Simulation summary

Hg<sub>3</sub>Li (space group P6<sub>3</sub>/mmc), (0001) slab, 9.6 Å thick film
functional: DFT (r2SCAN)
work function: 3.85 eV

SiWZr (space group P31m)
functional: DFT (r2SCAN)
lattice constant a: 7.046 Å
lattice constant c: 3.508 Å

HfNbS<sub>4</sub> (space group P-3m1), Ta replacing Hf (Ta<sub>Hf</sub>), site fraction 1/4
functional: PET-OMAD-S (machine-learned potential)
remark: doubtful: it includes the strain energy of another functional's geometry
substitution energy: 1.44 eV

SiTa<sub>2</sub> (space group I4/mcm), neutral Ta-on-Si antisite defect (Ta<sub>Si</sub>), supercell of 24 atoms
functional: DFT (PBE)
density of states within about 0.4 eV of the Fermi level: 0.734 states/eV per atom

Ga<sub>2</sub>SSe (space group P-3m1)
functional: PBE+D3(BJ)
volume: 23.0 Å³ per atom

W3MoO12 (space group Amm2), F substituting for O (site 4 of 5), 1 in 24
functional: DFT (PBE)
remark: doubtful: it includes the strain energy of another functional's geometry
substitution energy: -1.12 eV

Co (space group Fm-3m), Ga substitutional (Ga<sub>Co</sub>), site fraction 1/27
functional: DFT (PBE)
lattice constant a: 3.526 Å
mean distance from the doped site to its 12 nearest neighbours: 2.541 Å
change in volume per atom: 0.637 %

AsO<sub>4</sub>P (space group Pnma), Ge replacing P (Ge<sub>P</sub>), site fraction 1/8
functional: r2SCAN+rVV10
remark: doubtful: it includes the strain energy of another functional's geometry
substitution energy: 4.62 eV

CuHf<sub>10</sub>Sn<sub>7</sub> (space group P-31m)
functional: DFT (PBE)
lattice constant a: 8.667 Å
lattice constant c: 5.871 Å

L10 PdPt (space group P4/mmm), neutral Pt-site vacancy (V<sub>Pt</sub>), -0.75% biaxial (001) strain, 32-atom supercell, Pt-rich conditions
functional: PET-OMAD-S (machine-learned potential)
formation energy: 1.49 eV

Co<sub>2</sub>HfSi<sub>2</sub> (space group I4/mmm), (100) slab, 3.7 Å thick film
functional: DFT (PBE)
work function: 4.67 eV

PdAuSn8 (space group C222)
functional: DFT (PBE)
formation energy: -0.15 eV per atom

Se<sub>4</sub>SnTi (space group P-3m1), In replacing Ti (In<sub>Ti</sub>), site fraction 1/4
functional: optB88-vdW
density of states within about 0.4 eV of the Fermi level: 0.256 states/eV per atom

CdO<sub>6</sub>Se<sub>2</sub>Zn (space group P2<sub>1</sub>/c)
functional: hybrid DFT (HSE06)
calculated band gap: 4.87 eV

Al5P2As3 (space group Cm), (010) surface, 7.9 Å film
functional: DFT (PBEsol)
mean distance to the nearest neighbour: 2.374 Å
distance between the film's outermost nuclei: 6.531 Å
shortest distance between two atoms: 2.331 Å

MgTe (space group Fm-3m)
functional: DFT (r2SCAN)
lattice constant a: 5.944 Å
density: 4.804 g/cm³
mean distance to the nearest neighbour: 2.972 Å
shortest distance between two atoms: 2.972 Å
experimental value: MgTe (wurtzite, P63mc): density = 3.85 g/cm³

AlO<sub>6</sub>Sr<sub>2</sub>Ta (space group C2/m), Pb replacing Al (Pb<sub>Al</sub>), site fraction 1/4
functional: DFT (PBE)
calculated widest gap near the Fermi level: 1.965 eV
calculated gap between filled and empty levels: 0.000 eV

orthorhombic GeN<sub>2</sub>Zn (space group Pna2<sub>1</sub>), (010) slab, 13.0 Å thick film
functional: DFT (PBE)
ionization potential: 5.97 eV

L12 MnPt3 (space group Pm-3m)
functional: optB86b-vdW
density of states within about 0.2 eV of the Fermi level: 0.806 states/eV per atom
mean Fermi velocity: 4.096 10⁵ m/s
spin polarisation near the Fermi level: 27.63 %
largest spin moment on one atom: 3.661 μB
experimental value: ordered moment = 3.6 μB (Cu3Au type, for Mn, 77 K, atomically ordered)

GeSb<sub>2</sub>Se<sub>4</sub> (space group R3m)
functional: rev-vdW-DF2
remark: doubtful: the gap is so narrow that the bands may be inverted
mean electron effective mass: 0.17 electron masses

Al<sub>4</sub>SSe<sub>3</sub> (space group P3m1), Cl replacing S (Cl<sub>S</sub>), site fraction 1/4
functional: SevenNet-l3i5+D3(BJ) (machine-learned potential)
substitution energy: 0.14 eV

CdMg<sub>3</sub>S<sub>3</sub>Se (space group R3m)
functional: WC
calculated band gap: 2.40 eV

WMoSe4 (space group Pmmn), sheet, 1 layer
functional: optB88-vdW
electron affinity: 3.88 eV

PtS<sub>4</sub>Sn, two-dimensional structure
functional: WC
electron affinity: 4.77 eV